DFT results

Compound  Symmetry  System  Method  Remark  Result
Hf1 O6 Pb1 Sr1 Ti1  I-4  -  LDA  doubtful: it includes the strain energy of another functional's geometry  ΔHf -3.19 eV atom⁻¹
δ-titanium hydride  Fm-3m  (110) surface, 4.7 Å film  r²SCAN  -  electronic DOS in a window of about ±0.2 eV centered on the Fermi energy 0.516 states/eV per atom
In3 P2 Sb1  P3m1  neutral antimony vacancy, 24-atom cell, from the pure elements  PBEsol  doubtful  defect formation enthalpy ΔHf 1.56 eV
Co1 Sc1 Sn1  Fmmm  (110) surface, 9.1 Å film  PBEsol  -  electronic DOS in a window of about ±0.2 eV centered on the Fermi energy 0.819 states/eV per atom
Al1 Ni1 Ru1 Ta1  P4mm  (110) surface, 10.7 Å film  PBE  -  average nearest-neighbour interatomic distance 2.553 Å; slab thickness between the outermost nuclei 8.882 Å; shortest interatomic distance d_min 2.458 Å
NiAs-type chromium monotelluride  P6_3/mmc  (11-20) surface, 4.0 Å film  PBEsol  -  average nearest-neighbour interatomic distance 2.712 Å; slab thickness between the outermost nuclei 2.849 Å; shortest interatomic distance d_min 2.712 Å
HfSnS4  C2/m  sheet, 2 layers  PBEsol  -  electron affinity χ 6.43 eV
N1 Se3 Tl3  R3m  -  PET-MAD-S 1.6 (machine-learned potential)  -  V/N 26.5 Å^3/atom
MgCuO3  R-3  (0001) surface, 13.7 Å film  r²SCAN+D3(BJ)  -  magnetization M 0.20 μB per atom
zinc-blende GaN  F-43m  (110) surface, 20.7 Å film  PBEsol  -  average nearest-neighbour interatomic distance 1.929 Å; slab thickness between the outermost nuclei 19.18 Å; shortest interatomic distance d_min 1.844 Å
Ir3 O8 Ru1  Cmmm  fluorine on the oxygen site (site 1 of 3), 12.5% F  PBE  -  electronic DOS in a window of about ±0.4 eV centered on the Fermi energy 0.473 states/eV per atom
In1 N3 Sc2  C2/m  (100) surface, 14.4 Å film  PBEsol  -  average nearest-neighbour interatomic distance 2.182 Å; slab thickness between the outermost nuclei 12.89 Å; shortest interatomic distance d_min 2.057 Å
Sc3InAlN5  I4mm  (110) surface, 4.5 Å film  PBEsol  -  ionization potential 3.82 eV
Nb5 Sn6 V1 Y1  Cmm2  -  PBE  -  electronic DOS in a window of about ±0.4 eV centered on the Fermi energy 0.493 states/eV per atom; mixing energy relative to YNb6Sn6 and YV6Sn6 in the P6/mmm structure 8.088 meV/atom
Co1 Pt1 Si4  P4/mmm  -  PBEsol  -  a-axis length 3.825 Å; c-axis lattice parameter 5.777 Å; calculated density 7.197 g cm⁻³; average nearest-neighbour interatomic distance 2.344 Å; Pt–neighbour distance averaged over the 8 closest atoms 2.482 Å
Ge2 Pd1 Pt1  P2_1/m  -  PBEsol  -  theoretical bandgap energy 0.00 eV